Crystal; Case; Theory; Result
single tantalum atom substituted into the copper lattice 2.1 Å beneath the (111) face; -; rev-vdW-DF2; "height of Ta relative to the top atomic plane of the clean surface -1.93 Å; distance of Ta from the ideal lattice position 0.12 Å; minimum Ta–Cu interatomic distance 2.58 Å; q_Bader(Ta) 1.05 e; largest atomic displacement in the host lattice 0.17 Å"
Al-terminated θ-CuAl2(001) surface with one Al atom at 2.3 Å depth replaced by Ta; -; rev-vdW-DF2; "height of Ta relative to the top atomic plane of the clean surface -2.23 Å; distance of Ta from the ideal lattice position 0.12 Å; minimum Ta–Cu interatomic distance 2.66 Å; minimum Ta–Al interatomic distance 2.74 Å; q_Bader(Ta) 0.14 e; largest atomic displacement in the host lattice 0.31 Å"
Ta in place of one W atom 4.4 Å below the W(110) surface; -; rev-vdW-DF2; "height of Ta relative to the top atomic plane of the clean surface -4.41 Å; distance of Ta from the ideal lattice position 0.00 Å; minimum Ta–W interatomic distance 2.76 Å; q_Bader(Ta) 0.69 e; largest atomic displacement in the host lattice 0.02 Å"
single Ta_Si defect 3.1 Å beneath the Si-terminated PtSi(011) surface; axis convention b < a < c; rev-vdW-DF2; "height of Ta relative to the top atomic plane of the clean surface -2.80 Å; distance of Ta from the ideal lattice position 0.35 Å; minimum Ta–Pt interatomic distance 2.52 Å; minimum Ta–Si interatomic distance 2.99 Å; q_Bader(Ta) 1.61 e; largest atomic displacement in the host lattice 0.50 Å"